Calculated properties

Within DFT (r2SCAN), MoV₄S₈ (space group Cm, monoclinic) is found to have a formation enthalpy of -1.11 eV atom⁻¹.
FeNi2Au (space group Immm) was studied in DFT (r2SCAN), where its formation enthalpy equals -0.07 eV atom⁻¹.
Within DFT (r2SCAN), ThBiAcO₆(110) (space group Imm2, orthorhombic) (remark: perhaps lowered by a distortion) is found to have a surface formation energy of 0.40 J m-2.
AlFeMn(10-13) (space group P6₃/mmc, hexagonal) was studied in DFT (r2SCAN) (remark: perhaps lowered by a distortion), where its surface formation energy equals 1.94 J m-2.
rutile SnO2 (space group P42/mnm) was studied in hybrid DFT (HSE06), where its magnetic moment per atom equals 0.00 μB/atom.
Pd₄Nb₃C₃ (space group I4/mmm, tetragonal) was studied in DFT (r2SCAN), where its average volume per atom equals 13.5 Å^3/atom.
W₂Ni₂Cu₃CaO₁₂ (space group Pn-3, cubic) was studied in r2SCAN+U, where its shear elastic modulus equals 95 GPa and its E equals 244 GPa.
Al3NbO6 (space group P21/m) was studied in DFT (r2SCAN), where its ρ_calc equals 4.37 g cm⁻³, its energy relative to competing phases equals 58 meV per atom and its cohesive energy (E_coh) equals 6.50 eV atom⁻¹.
MoZrSi (space group Pnma, orthorhombic) was studied in DFT (r2SCAN), where its ρ_calc equals 7.07 g cm⁻³, its energy relative to competing phases equals -60 meV per atom, its cohesive energy (E_coh) equals 6.08 eV atom⁻¹ and its Fermi-level density of states equals 0.41 per eV per atom.
Within r2SCAN+DMFT at 600 K, paramagnetic, RhTlO₃ (space group Fd-3m, cubic) (double counting: following, bands: r2scan, kelvin: 600) is found to have a largest PM-state long-lived site magnetic moment along one axis calculated with DMFT of 0.00 Bohr magnetons and a max. local √⟨m_z²⟩ (DMFT) of 1.28 Bohr magnetons.
Within PBEsol+DMFT at 600 K with a fixed double counting, paramagnetic, AlCo₂Ti₅C₅ (space group P4/mmm, tetragonal) (double counting: fixed, bands: pbesol, kelvin: 600) is found to have a paramagnetic DMFT band gap of 0.0 eV, an effective mass enhancement from dynamical mean-field theory of 1.46, a DMFT electronic specific heat coefficient per formula unit of 15.6 mJ/(mol K²), a largest PM-state long-lived site magnetic moment along one axis calculated with DMFT of 0.32 Bohr magnetons and a max. local √⟨m_z²⟩ (DMFT) of 1.51 Bohr magnetons.
Mn7SiO12 (space group I41/acd) was studied in r2SCAN+U, where its magnetic moment per atom equals 1.45 μB/atom.